{"formula": "Mo5As4", "sg": "I4/m", "case": "(110) surface", "xc": "RPBE", "ΔE_C (RPBE) [eV]": 2.21}
{"formula": "Cu4MgRh (131) surface", "sg": "#65", "xc": "RPBE", "ΔE_C (RPBE) [eV]": 2.54}
{"formula": "Pt2InSn2", "sg": "P63/mmc", "case": "(10-10) surface", "xc": "RPBE", "ΔE_C (RPBE) [eV]": 4.18, "RPBE Ead(CH3) [eV]": 0.99, "relative adsorption energy Ead(C) − Ead(CH3) at the RPBE level [eV]": 3.19}
{"formula": "BCGdNi (001) surface", "sg": "#129", "xc": "RPBE", "ΔE_C (RPBE) [eV]": 2.06, "ΔE_O (RPBE) [eV]": -0.41, "carbon adsorption energy minus oxygen adsorption energy calculated with the RPBE functional [eV]": 2.47}
{"formula": "Au2PdSm (010) surface", "sg": "#31", "xc": "RPBE", "ΔE_C (RPBE) [eV]": 4.28, "RPBE Ead(CH3) [eV]": 1.28, "relative adsorption energy Ead(C) − Ead(CH3) at the RPBE level [eV]": 3.00}
{"formula": "Cu4Sc3Si4 (121) surface", "sg": "#71", "xc": "RPBE", "ΔE_C (RPBE) [eV]": 2.60}
{"formula": "HfNi2Si3", "sg": "I4/mmm", "case": "(001) surface", "xc": "RPBE", "ΔE_C (RPBE) [eV]": 1.96, "ΔE_O (RPBE) [eV]": -0.97}
{"formula": "Al2LaPt2 (112) surface", "sg": "#129", "xc": "RPBE", "ΔE_C (RPBE) [eV]": 2.41, "RPBE Ead(CH3) [eV]": 0.34, "relative adsorption energy Ead(C) − Ead(CH3) at the RPBE level [eV]": 2.07}
{"formula": "CrB-type nickel monoboride (010) surface", "xc": "RPBE", "ΔE_C (RPBE) [eV]": 3.01, "ΔE_O (RPBE) [eV]": -0.15, "carbon adsorption energy minus oxygen adsorption energy calculated with the RPBE functional [eV]": 3.16}
{"formula": "Ge2Mn2Th (001) surface", "sg": "#139", "xc": "RPBE", "ΔE_C (RPBE) [eV]": 2.39}
{"formula": "IrTh (001) surface", "sg": "#63", "xc": "RPBE", "ΔE_C (RPBE) [eV]": 2.47}
{"formula": "Ga2GeNi2 (01-11) surface", "sg": "#164", "xc": "RPBE", "ΔE_C (RPBE) [eV]": 3.83, "RPBE Ead(CH3) [eV]": 0.52, "relative adsorption energy Ead(C) − Ead(CH3) at the RPBE level [eV]": 3.30}
{"formula": "TmPt2Sn", "sg": "P63/mmc", "case": "(10-13) surface", "xc": "RPBE", "ΔE_C (RPBE) [eV]": 2.73, "RPBE Ead(CH3) [eV]": 0.49, "relative adsorption energy Ead(C) − Ead(CH3) at the RPBE level [eV]": 2.24}
{"formula": "AcPt2Si (131) surface", "sg": "#63", "xc": "RPBE", "ΔE_C (RPBE) [eV]": 3.24, "RPBE Ead(CH3) [eV]": 0.15, "relative adsorption energy Ead(C) − Ead(CH3) at the RPBE level [eV]": 3.09}
{"formula": "MgIrGa", "sg": "Pnma", "case": "(101) surface", "xc": "RPBE", "ΔE_C (RPBE) [eV]": 1.78, "ΔE_O (RPBE) [eV]": -0.44, "carbon adsorption energy minus oxygen adsorption energy calculated with the RPBE functional [eV]": 2.23}
{"formula": "ScZrNi2Pb2", "sg": "P-4m2", "case": "(001) surface", "xc": "RPBE", "ΔE_C (RPBE) [eV]": 2.64}